1. SrZrN2 (space group R-3m): r²SCAN density 5.89 g/cm3, cohesive energy 5.83 eV per atom
2. zinc nitride (space group Ia-3), no spin: r2SCAN+rVV10 density 6.55 g/cm3, cohesive energy 3.00 eV per atom [experiment: Zn3N2 (cubic D5_3 type, Ia-3): density = 6.22 g/cm³]
3. ZrNbB2 (space group Amm2): r2SCAN+rVV10 density 6.89 g/cm3, energy relative to competing phases 47 meV per atom, cohesive energy 7.14 eV per atom, total density of states (TDOS) at E_F 0.34 per eV per atom
4. Rh2InTe (space group P21/c): r²SCAN density 9.85 g/cm3, energy relative to competing phases 43 meV per atom, cohesive energy 4.30 eV per atom, total density of states (TDOS) at E_F 0.30 per eV per atom
5. YMgAu (space group P-62m): r²SCAN density 7.58 g/cm3, energy relative to competing phases -35 meV per atom, cohesive energy 3.82 eV per atom, total density of states (TDOS) at E_F 0.70 per eV per atom
6. PaFeSb2 (space group P4/nmm): r2SCAN+rVV10 density 10.02 g/cm3, energy relative to competing phases 59 meV per atom, cohesive energy 4.76 eV per atom, total density of states (TDOS) at E_F 0.70 per eV per atom
7. PbSi7N10 (space group Pc): r²SCAN density 4.21 g/cm3, energy relative to competing phases 67 meV per atom, cohesive energy 5.73 eV per atom
8. Bi8Se9 (space group R-3m): r2SCAN+rVV10 density 7.82 g/cm3, energy relative to competing phases 4 meV per atom, cohesive energy 3.01 eV per atom, total density of states (TDOS) at E_F 0.04 per eV per atom
9. Ag5Au4Zn2 (space group P2/m): r²SCAN density 12.85 g/cm3, energy relative to competing phases 30 meV per atom, cohesive energy 2.91 eV per atom, total density of states (TDOS) at E_F 0.26 per eV per atom
10. MoSI (space group F-43m): r2SCAN+rVV10 density 6.05 g/cm3, energy relative to competing phases -23 meV per atom, cohesive energy 4.25 eV per atom
11. CsBi2CuS4 (space group Cmc21): r2SCAN+rVV10 density 5.96 g/cm3, energy relative to competing phases 3 meV per atom, cohesive energy 3.46 eV per atom
12. CaZn2As2 (space group P-3m1): r²SCAN density 5.12 g/cm3, energy relative to competing phases -95 meV per atom, cohesive energy 2.95 eV per atom [experiment: density = 5.06 g/cm³ (CaAl2Si2 type, X-ray density, X-ray diffraction)]